First-principles data

Zr8Rh (space group No. 139) / r2SCAN+SOC / volume 22 Å³/atom
TiNbSi4 (space group No. 12) / HSE06 / density of states within about 0.4 eV of the Fermi level 0.325 states/eV per atom
KO (space group Cmce), (110) surface, 7.2 Å film / LDA (remark: doubtful: it includes the strain energy of another functional's geometry) / surface energy 0.5 J/m2
GeTiTe3, neutral Te-on-Ti antisite in a sheet, periodic cell with 30 atoms / r2SCAN+D3(BJ) / density of states within about 0.4 eV of the Fermi level 0.299 states/eV per atom / spin polarisation near the Fermi level 83.93 % / net spin moment of the cell 6 μB / largest spin moment on one atom 1.152 μB